Compound, Space group, Case, Method, Computed smallest direct gap [eV], experiment
tetragonal PbF₂ (0 0 1), P4₁2₁2, 8.0 Å film, HSE06@PBE, 5.952, "bulk PbF2 (CaF2 type, Fm-3m): band gap 5.0 eV (approximate)"
AsN, Cmc21, "sheet, 2 layers", rev-vdW-DF2, 1.758, -
tetragonal In₂GaAs₃ (1 0 0), I4̄m2, 4.2 Å film, HSE03, 1.680, -
wurtzite ZnS, P63mc, "(10-10) surface, 16.4 Å film", HSE06@PBE, 3.479, "bulk ZnS (2H, P63mc): band gap 3.91 eV (2 K, gap at Gamma)"
Rb3BrI2, P4/mmm, "(110) surface, 9.1 Å film", HSE06@PBE, 4.243, -
quartz-type GeO₂ (0001), -, 5.7 Å film, PBEsol, 2.122, "bulk GeO2 (hexagonal, quartz type, P3121): band gap 6.6 eV"
NaLiS2, C2/m, "(010) surface, 4.6 Å film", PBEsol, 2.041, -
tetragonal HfO₂ (1 0 0), P4₂/nmc, 8.8 Å film, LDA, 3.249, bulk HfO2 (phase not stated): smallest direct gap 5.9 eV
orthorhombic ZrGeO₄, Cmmm, -, HSE06@PBE, 3.239, -
monoclinic Bi₃SbSeTe₅, Pm, "free-standing 2D crystal, 2 layers", HSE06@PBE, 0.827, -
orthorhombic Cd₂HgF₆ (1 0 0), Immm, 7.7 Å film, HSE06@PBE, 4.129, -
In2TeSe, P3m1, "sheet, 2 layers", HSE06@PBE, 1.394, -